DFT results

V3Cu4 (Fmmm) was studied in DFT (PBEsol), where its heat of formation equals 0.02 eV/atom.
Within r2SCAN+rVV10, RbW3Te3 (P63/m) is found to have a magnetization M of 0.00 Bohr magnetons per atom.
Ag2Sc2SF6 (Fd-3m) was studied in DFT (r2SCAN), where its heat of formation equals -3.06 eV/atom.
Within DFT (r2SCAN), CoRuP2 (P21/m) is found to have a magnetization M of 0.00 Bohr magnetons per atom.
Within DFT (r2SCAN), a (331) slab of ScWRu2 (Fm-3m) is found to have a work function φ of 4.02 eV.
Within DFT (r2SCAN), the (01-12) surface of CaZr2O2 (R-3m) is found to have a surface energy σ of 1.63 J m⁻².
Within DFT (r2SCAN), a (20-1) slab of HfZr2Ni2 (C2/m) (nonmagnetic calculation) is found to have a work function φ of 3.18 eV.
Within r2SCAN+rVV10, the (100) surface of KIrTe3 (P21/m) is found to have a surface energy σ of 0.37 J m⁻².
Within r2SCAN+rVV10, the (10-10) surface of Th5Bi3 (P63/mcm) is found to have a work function φ of 3.69 eV.
Within r2SCAN+rVV10, PbHfTi2O8 (C2/c) is found to have a mean atomic volume of 11.2 Å3/atom.
Within HISS, Li2MgSiSe4 (I-4) is found to have a band gap calculated with HISS of 4.27 eV and a calculated HISS minimum direct gap minus fundamental gap of 0.03 eV.
Within r2SCAN+rVV10, Ta2CSeS (P321) is found to have a heat of formation of -1.00 eV/atom.
Within DFT (r2SCAN), Y3Ge5 (Fdd2) is found to have a bulk modulus B0 of 78 GPa.
Within r2SCAN+rVV10, ZrSiSe (Pnma) is found to have a calculated electronic band gap of 0.00 eV.
Within DFT (PBEsol), Ti2Nb2C3As (P63/mmc) is found to have a mean atomic volume of 11.9 Å3/atom.
Within the study of doping limits (r2SCAN, against HSE06's band edges), wurtzite ZnO (P63mc) is found to have an E_pin(p-type) − E_VBM of 0.02 eV and an n-type doping limit below the conduction band minimum of -1.86 eV.